DFT results

According to DFT-r2SCAN, a (310) slab of perovskite potassium nickel trifluoride (space group Pm-3m, no. 221) (remark: on (310), N next to Ni, H to F) has a r2SCAN final-state (FS) energy of NH$_3$ split into neighbouring adsorbates of 0.44 eV.
At the DFT-r2SCAN level, a (101) slab of YCoSn (space group Pnma, no. 62) (remark: on (101), next to Co and Y) shows a r2SCAN final-state (FS) energy of NH$_3$ split into neighbouring adsorbates of -1.68 eV.
According to DFT-r2SCAN, a (001) slab of Sr$_6$Cd$_5$ (space group Immm, no. 71) (remark: on the Sr2Cd side of (001), N next to Sr, H to Cd and Sr) has a r2SCAN final-state (FS) energy of NH$_3$ split into neighbouring adsorbates of -1.84 eV.
At the DFT-r2SCAN level, a (010) slab of Sc$_5$AsS$_4$ (space group Immm, no. 71) (remark: on (010), next to Sc) shows a r2SCAN final-state (FS) energy of NH$_3$ split into neighbouring adsorbates of -0.10 eV.